Relaxed structures from a DFT study of interstitial H at the threading mixed (a+c) dislocation in AlN (P63mc)

They can include metastable forms and reference structures, such as a clean host or a free molecule. Learned potentials proposed many of the starting structures, and made any amorphous part.

The defect in the dipole's cell (Al336HN336, charge -3), relaxed in r2SCAN:
673
Lattice="18.421 -18.8895 1.8583 18.7425 18.8895 -2.6399 0 0 9.9566" pbc="T T T"
N 21.32 8.981 -1.513
N 22.913 11.649 -1.516
Al 27.484 7.228 -1.38
N 19.855 11.697 -1.391
N 16.727 11.762 -1.444
Al 25.941 9.844 -1.244
Al 13.477 10.002 -1.221
N 18.577 14.423 -1.159
N 21.618 14.372 -1.231
Al 24.439 7.194 -1.067
N 15.486 14.539 -1.14
Al 26.073 4.555 -1.04
Al 15.099 7.238 -1.027
Al 22.882 9.864 -0.978
Al 24.475 12.514 -0.987
Al 23.035 4.513 -0.851
Al 18.252 7.23 -0.891
Al 21.368 7.201 -0.907
Al 16.648 9.947 -0.944
Al 19.79 9.899 -0.874
Al 15.159 12.71 -0.885
N 20.441 17.106 -0.911
N 17.373 17.183 -0.853
Al 16.822 4.536 -0.815
Al 19.95 4.527 -0.782
Al 21.424 12.568 -0.783
Al 31.367 1.193 -0.678
Al 24.833 1.836 -0.709
Al 18.32 12.613 -0.742
Al 34.498 1.033 -0.592
Al 18.662 1.834 -0.599
Al 21.749 1.823 -0.63
Al 29.567 -0.598 -0.544
Al 20.139 15.291 -0.505
Al 17.084 15.356 -0.454
Al 28.467 -3.546 -0.16
N 31.915 4.713 -0.226
Al 18.947 18.023 -0.195
Al 9.443 0.462 -0.071
Al 33.412 3.699 -0.059
N 7.087 4.404 -0.023
Al 6.56 0.78 0.07
Al 3.504 0.87 0.096
Al 13.172 -3.677 0.245
Al 30.247 -6.128 0.261
N 8.815 7.069 0.259
Al 5.425 3.534 0.395
N 28.993 4.627 0.375
N 10.368 9.854 0.354
N 10.371 4.264 0.46
N 27.446 7.236 0.502
Al 8.617 3.437 0.594
N 11.958 7.111 0.606
N 25.906 9.87 0.641
Al 11.766 -6.379 0.731
N 8.735 -4.675 0.661
Al 30.582 3.831 0.75
Al 7.18 6.198 0.677
N 13.513 9.958 0.7
N 7.183 -7.286 0.82
N 26.061 4.541 0.842
N 24.421 7.199 0.82
N 13.669 4.42 0.941
Al 29.028 6.374 0.934
N 15.12 7.21 0.887
N 22.862 9.88 0.914
N 24.43 12.554 0.9
Al 10.253 -9.031 1.003
Al 10.284 -3.88 1.03
N 23.041 4.504 1.042
Al 10.358 6.13 1.006
N 18.267 7.218 1.013
N 21.368 7.199 0.989
N 16.668 9.938 0.964
N 19.789 9.904 1.025
N 15.174 12.705 1.02
N 32.755 -1.471 1.079
N 27.92 1.924 1.069
N 16.843 4.51 1.093
N 19.964 4.513 1.118
Al 11.927 8.99 1.123
Al 27.477 8.987 1.07
N 21.398 12.594 1.114
Al 8.751 -6.425 1.231
N 5.855 -4.585 1.201
N 31.381 1.404 1.22
N 24.845 1.816 1.19
N 18.314 12.627 1.162
H 31.033 -3.811 1.299
N 29.574 -0.612 1.325
N 34.519 1.092 1.313
N 12.492 1.621 1.319
N 15.59 1.776 1.299
N 18.679 1.813 1.303
N 21.764 1.808 1.27
Al 25.991 6.323 1.325
Al 13.496 11.835 1.267
N 26.625 -0.853 1.42
Al 27.646 3.715 1.398
Al 13.548 6.279 1.386
Al 24.416 8.97 1.393
Al 15.059 9.058 1.431
N 20.105 15.332 1.39
N 17.077 15.392 1.438
Al 32.558 -3.266 1.55
N 7.812 -1.974 1.517
N 20.483 -0.897 1.498
N 23.554 -0.897 1.459
Al 12.149 3.456 1.521
Al 22.931 6.299 1.548
N 4.76 -1.838 1.641
N 11.313 -1.329 1.635
N 14.334 -0.984 1.631
N 17.41 -0.905 1.551
Al 24.619 3.621 1.628
Al 16.702 6.337 1.581
Al 19.833 6.32 1.63
Al 18.214 9.029 1.586
Al 21.335 8.987 1.57
Al 22.925 11.643 1.573
Al 16.685 11.752 1.623
N 22.32 -14.394 1.719
N 19.199 -3.603 1.728
N 22.268 -3.612 1.677
N 25.353 -3.596 1.688
Al 34.343 -0.732 1.748
Al 15.309 3.601 1.699
Al 21.542 3.615 1.736
Al 19.84 11.688 1.688
N 18.918 18.071 1.702
N 19.212 -14.331 1.751
N 20.901 -6.316 1.842
N 24.009 -6.333 1.841
Al 7.407 -3.754 1.759
N 28.479 -3.525 1.758
Al 31.341 -0.526 1.816
N 9.415 0.491 1.792
Al 26.455 0.972 1.825
Al 18.437 3.629 1.759
N 33.395 3.789 1.814
N 16.157 -14.263 1.919
N 24.06 -11.752 1.907
N 20.92 -11.69 1.87
N 22.52 -9.03 1.9
N 27.145 -6.304 1.947
N 16.15 -3.623 1.858
Al 20.26 0.916 1.947
Al 23.351 0.916 1.898
Al 29.525 1.273 1.864
Al 18.54 14.403 1.92
Al 21.596 14.354 1.854
Al 15.418 14.533 1.917
Al 18.845 -17.964 1.999
N 17.829 -11.641 1.989
N 25.657 -9.058 1.987
N 19.411 -8.991 1.951
N 17.821 -6.3 1.953
Al 4.433 -3.647 2.023
N 6.57 0.818 1.96
Al 14.116 0.849 2
N 3.527 0.899 1.995
Al 17.179 0.912 1.974
N 16.336 -8.97 2.143
N 13.145 -3.752 2.111
Al 22.062 -1.797 2.136
Al 25.149 -1.774 2.111
Al 28.25 -1.694 2.079
Al 33.022 2.01 2.065
Al 20.728 -15.297 2.237
N 14.768 -6.335 2.194
N 30.327 -6.254 2.19
Al 18.987 -1.793 2.184
Al 11.173 0.532 2.175
Al 20.404 17.082 2.167
Al 17.334 17.152 2.23
Al 17.665 -15.246 2.332
N 14.775 -11.59 2.277
Al 20.765 -4.506 2.341
Al 23.853 -4.508 2.324
Al 15.927 -1.814 2.275
Al 9.485 -1.47 2.341
Al 6.361 -1.017 2.303
N 5.449 3.567 2.302
Al 22.46 -12.624 2.42
Al 22.471 -7.22 2.449
Al 17.713 -4.5 2.441
Al 26.973 -4.456 2.385
Al 12.889 -1.964 2.401
Al 3.272 -0.922 2.381
Al 19.364 -12.581 2.465
Al 20.964 -9.907 2.499
Al 24.08 -9.942 2.515
N 13.264 -8.972 2.473
Al 19.381 -7.201 2.51
Al 25.602 -7.218 2.507
N 8.634 3.439 2.486
N 30.441 3.709 2.529
Al 17.888 -9.881 2.627
N 11.716 -6.345 2.609
Al 30.082 -4.41 2.627
N 7.201 6.208 2.585
Al 16.309 -12.538 2.67
N 11.725 -11.6 2.703
Al 27.22 -9.969 2.683
Al 16.333 -7.199 2.699
Al 28.754 -7.163 2.705
Al 14.707 -4.549 2.659
Al 8.194 1.601 2.654
Al 5.114 1.741 2.676
Al 2.033 1.803 2.698
N 10.157 -3.664 2.798
N 28.967 6.335 2.815
Al 14.838 -9.852 2.904
N 10.205 -9.002 2.884
Al 31.964 4.61 2.861
N 10.41 6.119 2.928
Al 13.293 -7.214 3.03
Al 7.088 4.371 3.041
N 11.966 8.954 3.041
N 27.43 8.962 2.953
Al 13.304 -12.474 3.088
N 8.697 -6.368 3.11
Al 11.709 -4.561 3.125
N 25.935 6.294 3.211
N 13.545 11.81 3.177
Al 11.787 -9.867 3.296
N 32.537 -3.234 3.343
N 27.541 3.647 3.266
N 13.582 6.251 3.297
Al 8.787 7.073 3.322
N 15.091 9.039 3.343
N 24.38 8.955 3.281
N 12.136 3.456 3.415
N 22.891 6.278 3.443
Al 10.342 9.878 3.426
Al 10.267 -7.261 3.477
N 24.55 3.586 3.521
Al 10.408 4.303 3.544
Al 29.134 4.565 3.509
N 16.704 6.315 3.488
N 19.813 6.302 3.531
N 18.224 9.021 3.49
N 21.321 8.981 3.466
N 22.913 11.649 3.463
N 16.729 11.755 3.534
N 7.309 -3.667 3.623
N 34.321 -0.688 3.625
N 15.291 3.573 3.606
N 21.493 3.586 3.636
Al 27.501 7.205 3.597
N 19.854 11.699 3.587
N 31.354 -0.507 3.677
N 26.385 0.934 3.727
N 29.462 1.216 3.727
N 18.405 3.601 3.663
Al 11.941 7.143 3.668
Al 25.947 9.836 3.734
N 21.612 14.374 3.747
Al 8.854 -4.635 3.78
N 20.211 0.883 3.848
N 23.291 0.882 3.798
Al 13.479 9.995 3.763
N 18.561 14.429 3.819
N 15.466 14.519 3.816
N 18.87 -17.931 3.902
Al 7.231 -7.273 3.918
N 4.373 -3.599 3.913
N 14.089 0.81 3.895
N 17.142 0.876 3.873
N 33.023 2.061 3.933
Al 26.086 4.55 3.939
Al 24.445 7.191 3.911
N 22.012 -1.829 4.036
N 25.099 -1.805 4.012
N 28.209 -1.717 3.977
N 11.154 0.558 4.049
Al 13.645 4.473 4.003
Al 15.1 7.235 3.953
Al 16.65 9.943 4.035
Al 22.884 9.863 4
Al 24.477 12.512 3.99
N 20.748 -15.269 4.139
N 18.94 -1.827 4.082
Al 23.039 4.513 4.127
Al 18.254 7.229 4.087
Al 21.369 7.201 4.071
Al 19.79 9.9 4.103
Al 15.161 12.7 4.093
N 20.43 17.11 4.068
N 17.349 17.194 4.135
N 17.675 -15.208 4.225
N 20.718 -4.532 4.238
N 23.799 -4.537 4.224
N 15.882 -1.855 4.17
Al 32.716 -1.609 4.165
N 9.43 -1.369 4.24
N 6.309 -0.961 4.205
Al 27.878 1.973 4.187
Al 16.823 4.536 4.163
Al 19.951 4.527 4.196
Al 18.318 12.616 4.236
Al 21.424 12.569 4.195
N 22.468 -12.604 4.321
Al 5.865 -4.607 4.3
N 17.661 -4.531 4.333
N 26.883 -4.493 4.281
N 12.87 -2.021 4.279
N 3.229 -0.873 4.279
Al 31.339 1.291 4.281
Al 21.748 1.823 4.349
Al 24.827 1.836 4.271
N 19.363 -12.559 4.36
N 20.95 -9.902 4.397
N 24.077 -9.946 4.421
N 19.346 -7.212 4.404
N 22.444 -7.234 4.351
N 25.581 -7.246 4.416
N 29.881 -4.545 4.415
Al 29.609 -0.588 4.397
Al 34.484 1.02 4.404
Al 12.495 1.694 4.389
Al 15.576 1.81 4.374
Al 18.662 1.833 4.38
N 17.862 -9.872 4.518
N 14.64 -4.586 4.542
Al 23.547 -0.88 4.538
Al 26.627 -0.829 4.495
N 8.145 1.664 4.545
Al 20.13 15.293 4.472
Al 17.055 15.361 4.521
Al 17.375 -17.016 4.629
N 16.296 -12.508 4.555
N 27.229 -10 4.596
N 16.284 -7.213 4.586
N 28.732 -7.245 4.614
Al 7.755 -2.046 4.617
Al 17.398 -0.881 4.63
Al 20.471 -0.88 4.577
N 1.999 1.848 4.597
N 5.079 1.788 4.574
Al 4.723 -1.868 4.72
Al 11.283 -1.208 4.731
Al 14.323 -0.94 4.707
N 31.862 4.685 4.721
Al 19.242 -14.369 4.836
Al 22.337 -14.422 4.794
N 14.796 -9.857 4.789
Al 19.191 -3.588 4.809
Al 22.255 -3.599 4.755
Al 25.333 -3.581 4.764
Al 28.452 -3.534 4.828
Al 18.931 18.025 4.785
Al 20.933 -11.703 4.95
N 13.233 -7.241 4.913
Al 20.9 -6.306 4.92
Al 24.003 -6.317 4.914
Al 16.151 -3.6 4.945
Al 9.442 0.462 4.908
Al 33.391 3.712 4.923
Al 16.205 -14.311 5.013
N 13.256 -12.486 4.959
Al 24.056 -11.758 4.977
Al 19.423 -8.992 5.033
Al 22.52 -9.025 4.975
Al 17.828 -6.292 5.038
Al 27.141 -6.271 5.01
N 11.621 -4.641 4.991
Al 6.559 0.78 5.049
N 7.087 4.404 4.955
Al 17.86 -11.661 5.076
Al 25.646 -9.045 5.055
Al 3.502 0.87 5.075
N 11.738 -9.888 5.177
Al 16.361 -8.977 5.233
Al 13.171 -3.679 5.224
N 8.815 7.07 5.237
Al 14.788 -6.322 5.29
Al 30.262 -6.148 5.272
N 10.367 9.86 5.335
Al 14.822 -11.629 5.377
N 10.208 -7.292 5.356
Al 5.424 3.534 5.373
N 10.371 4.264 5.439
N 29.046 4.558 5.369
N 27.457 7.215 5.473
Al 13.305 -8.995 5.568
N 8.734 -4.679 5.639
Al 8.617 3.437 5.572
N 11.958 7.114 5.585
N 25.911 9.863 5.618
Al 11.766 -6.383 5.71
Al 7.18 6.199 5.655
N 13.516 9.964 5.682
Al 11.788 -11.645 5.81
N 7.185 -7.291 5.799
Al 30.623 3.679 5.847
N 26.076 4.528 5.821
N 24.428 7.193 5.799
N 13.669 4.42 5.92
Al 29.04 6.327 5.898
N 15.12 7.21 5.866
N 16.671 9.938 5.943
N 22.865 9.877 5.892
N 24.433 12.55 5.878
Al 10.258 -9.039 5.984
Al 10.284 -3.885 6.008
N 32.729 -1.534 6.033
N 23.045 4.502 6.02
Al 10.358 6.132 5.984
N 18.268 7.217 5.991
N 21.37 7.197 5.967
Al 27.483 8.971 6.044
N 19.792 9.901 6.003
N 15.186 12.714 6.003
N 31.22 1.831 6.053
N 27.931 1.886 6.079
N 16.843 4.51 6.071
N 19.966 4.512 6.097
Al 11.928 8.996 6.1
N 18.322 12.623 6.14
N 21.402 12.592 6.092
Al 8.753 -6.429 6.21
N 5.854 -4.586 6.179
N 21.762 1.807 6.248
N 24.842 1.814 6.169
Al 13.494 11.856 6.244
N 29.591 -0.636 6.29
N 34.458 1.1 6.303
N 12.492 1.622 6.297
N 15.59 1.776 6.277
N 18.678 1.813 6.282
Al 26.001 6.313 6.302
N 23.548 -0.897 6.436
N 26.605 -0.851 6.391
Al 27.666 3.686 6.377
Al 13.548 6.28 6.364
Al 24.42 8.965 6.37
Al 15.06 9.061 6.409
N 20.121 15.331 6.367
N 17.122 15.388 6.413
N 17.347 -16.969 6.526
Al 32.468 -3.38 6.537
N 7.81 -1.975 6.495
N 17.409 -0.905 6.53
N 20.48 -0.897 6.476
Al 12.149 3.456 6.499
Al 22.934 6.297 6.525
Al 21.338 8.985 6.547
N 4.756 -1.837 6.619
N 11.312 -1.329 6.613
N 14.333 -0.984 6.609
Al 24.624 3.619 6.605
Al 16.702 6.337 6.56
Al 19.834 6.32 6.608
Al 18.216 9.028 6.565
Al 22.929 11.64 6.551
Al 16.691 11.752 6.601
N 22.318 -14.394 6.698
N 19.208 -14.333 6.73
Al 7.407 -3.756 6.736
N 19.196 -3.604 6.706
N 22.262 -3.613 6.655
N 25.335 -3.599 6.666
N 28.401 -3.508 6.713
Al 34.271 -0.741 6.717
Al 15.309 3.601 6.678
Al 18.438 3.629 6.737
Al 21.543 3.615 6.714
Al 19.845 11.683 6.665
N 18.928 18.074 6.68
N 20.919 -11.691 6.849
N 20.899 -6.317 6.821
N 24.006 -6.335 6.82
N 16.148 -3.624 6.836
N 9.414 0.491 6.771
Al 26.451 0.967 6.807
Al 29.593 1.193 6.823
N 33.375 3.823 6.805
Al 21.606 14.351 6.832
N 16.15 -14.262 6.898
N 24.059 -11.753 6.885
N 19.41 -8.992 6.93
N 22.519 -9.031 6.879
N 17.819 -6.301 6.932
N 27.14 -6.303 6.926
N 6.567 0.817 6.938
Al 20.259 0.916 6.926
Al 23.349 0.915 6.877
Al 18.567 14.396 6.896
Al 15.48 14.544 6.913
Al 18.842 -17.967 6.982
N 17.826 -11.642 6.967
N 25.656 -9.06 6.965
Al 4.431 -3.647 7.001
Al 28.202 -1.692 7.043
Al 31.143 -1.323 6.976
Al 14.115 0.849 6.979
N 3.52 0.899 6.973
Al 17.178 0.912 6.952
Al 32.929 2.039 7.014
N 16.332 -8.973 7.121
N 13.145 -3.752 7.089
Al 22.058 -1.798 7.113
Al 25.137 -1.778 7.087
Al 20.411 17.081 7.143
Al 20.725 -15.298 7.216
N 14.766 -6.337 7.173
N 30.333 -6.248 7.168
Al 18.985 -1.793 7.162
Al 11.172 0.532 7.153
Al 17.348 17.152 7.192
Al 17.656 -15.249 7.311
N 14.765 -11.6 7.259
Al 20.761 -4.507 7.319
Al 23.843 -4.51 7.303
Al 15.926 -1.814 7.253
Al 9.486 -1.472 7.319
Al 6.36 -1.017 7.281
N 5.447 3.566 7.28
Al 19.362 -12.582 7.443
Al 22.459 -12.624 7.398
Al 22.469 -7.222 7.428
Al 17.711 -4.501 7.42
Al 26.953 -4.459 7.37
Al 12.888 -1.964 7.379
Al 3.267 -0.922 7.359
Al 20.962 -9.908 7.477
Al 24.079 -9.943 7.493
N 13.259 -8.975 7.451
Al 19.38 -7.202 7.488
Al 25.6 -7.22 7.484
Al 30.098 -4.301 7.513
N 8.633 3.439 7.464
Al 16.306 -12.538 7.65
Al 17.886 -9.881 7.605
N 11.714 -6.346 7.587
Al 14.706 -4.55 7.637
Al 8.192 1.601 7.632
N 30.428 3.837 7.634
N 7.201 6.207 7.563
N 11.721 -11.607 7.684
Al 27.222 -9.966 7.661
Al 16.331 -7.201 7.677
Al 28.759 -7.144 7.685
Al 5.111 1.741 7.653
Al 2.023 1.803 7.676
N 10.157 -3.664 7.775
N 28.939 6.383 7.779
Al 14.833 -9.858 7.882
N 10.206 -9.006 7.863
Al 31.967 4.676 7.865
N 10.41 6.119 7.907
N 27.421 8.977 7.929
Al 13.292 -7.217 8.008
Al 7.087 4.37 8.019
N 11.966 8.956 8.018
Al 13.288 -12.508 8.055
N 8.698 -6.369 8.087
Al 11.709 -4.562 8.103
N 27.527 3.653 8.243
N 25.93 6.299 8.191
N 13.539 11.825 8.159
Al 11.785 -9.875 8.277
N 32.68 -3.17 8.342
N 13.581 6.252 8.275
Al 8.786 7.072 8.299
N 15.09 9.043 8.321
N 24.378 8.957 8.26
N 12.136 3.457 8.393
N 22.888 6.277 8.421
Al 10.341 9.877 8.4
Al 10.267 -7.264 8.456
N 24.545 3.585 8.498
Al 10.408 4.303 8.522
Al 29.072 4.64 8.477
N 16.703 6.317 8.466
N 19.811 6.302 8.509
N 18.223 9.023 8.469
N 7.311 -3.669 8.6
N 34.342 -0.665 8.601
N 15.291 3.574 8.584
N 18.404 3.601 8.641
N 21.491 3.586 8.614
Al 11.941 7.144 8.645
N 31.318 -0.613 8.682
N 26.395 0.934 8.708
N 29.509 1.216 8.719
Al 8.856 -4.636 8.758
N 20.212 0.883 8.826
N 23.294 0.883 8.778
N 18.852 -17.929 8.883
Al 7.234 -7.279 8.895
N 4.38 -3.6 8.89
N 28.19 -1.72 8.949
N 14.09 0.81 8.874
N 17.142 0.876 8.851
N 32.99 2.044 8.909
N 22.011 -1.828 9.014
N 25.094 -1.804 8.99
N 11.155 0.558 9.027
Al 13.645 4.473 8.981
N 20.743 -15.269 9.118
N 15.883 -1.854 9.148
N 18.939 -1.826 9.061
Al 27.898 1.984 9.132
N 17.665 -15.207 9.202
N 20.718 -4.532 9.216
N 23.798 -4.537 9.205
Al 32.791 -1.585 9.17
N 9.432 -1.37 9.218
N 6.312 -0.962 9.182
N 19.362 -12.559 9.338
N 22.467 -12.605 9.299
N 22.444 -7.235 9.33
Al 5.87 -4.609 9.277
N 17.662 -4.529 9.311
N 26.88 -4.491 9.272
N 29.87 -4.545 9.319
N 12.87 -2.02 9.256
N 3.234 -0.873 9.257
N 20.95 -9.903 9.375
N 24.076 -9.947 9.399
N 19.347 -7.211 9.383
N 25.579 -7.247 9.394
Al 12.495 1.695 9.367
Al 15.576 1.811 9.352
N 16.298 -12.499 9.535
N 17.864 -9.869 9.496
N 14.64 -4.584 9.52
Al 23.545 -0.879 9.517
Al 26.618 -0.83 9.481
N 8.146 1.664 9.523
Al 17.343 -17.016 9.601
N 27.228 -10.001 9.575
N 16.286 -7.209 9.564
N 28.729 -7.244 9.594
Al 7.757 -2.047 9.595
Al 17.398 -0.88 9.608
Al 20.47 -0.88 9.555
N 2.002 1.85 9.575
N 5.081 1.788 9.552
Al 22.255 -3.598 9.734
Al 25.331 -3.578 9.744
Al 4.727 -1.869 9.697
Al 11.284 -1.207 9.708
Al 14.323 -0.94 9.685
Al 19.236 -14.37 9.812
Al 22.334 -14.422 9.772
N 14.799 -9.842 9.765
Al 19.191 -3.587 9.788
N 13.259 -12.449 9.933
Al 20.933 -11.703 9.928
N 13.233 -7.236 9.891
Al 20.9 -6.305 9.899
Al 24.003 -6.317 9.892
Al 16.152 -3.598 9.923
Al 16.201 -14.303 9.99
Al 24.056 -11.758 9.955
Al 19.425 -8.99 10.012
Al 22.52 -9.025 9.954
Al 25.645 -9.046 10.033
Al 17.83 -6.289 10.016
Al 27.137 -6.274 9.987
N 11.621 -4.638 9.969
Al 17.863 -11.658 10.055
N 11.736 -9.873 10.157
Al 16.364 -8.97 10.21
Al 14.828 -11.61 10.349
N 10.207 -7.285 10.334
Al 14.789 -6.319 10.267
Al 13.306 -8.988 10.546
Al 11.778 -11.629 10.778
N 17.351 -16.96 11.498
